Simulation summary

compound & system & functional & remark & ¹⁷O quadrupolar coupling constant C_Q [MHz] \\
\hline
amorphous InGaZnO4 & O atom (bonded to 2 In and 1 Ga; 3.63 Å from the defect) at an O vacancy (charge +2; the missing O was bonded to 1 Ga and 2 Zn; nearest metals Zn at 2.6 Å, Zn at 2.8 Å, Zn at 2.9 Å, Ga at 2.9 Å and Ga at 3.5 Å) & HSE06 on r2SCAN geometries & such values missed their lab check; a learned potential made the glass & 5.77 \\